{"compound": "HfO2", "space_group": "Pca21", "system": "C on O's site next to Si on Hf's site, charge +1, spin 1/2, on the O site with 4 Hf at a mean 2.18 Å, about C1 symmetry, nucleus: Hf with 7 O at 2.03 to 2.27 Å, 3.47 Å from the atom with the most spin", "method": "DD-PBE0 on HSE06 geometries", "remark": "the electron may be partly the host's own; the isotropic part lacks core polarization", "¹⁷⁷Hf isotropic hyperfine parameter a_iso [MHz]": 15.0, "dipolar ¹⁷⁷Hf hyperfine coupling constant T (A∥ = a_iso + 2T) [MHz]": 1.17}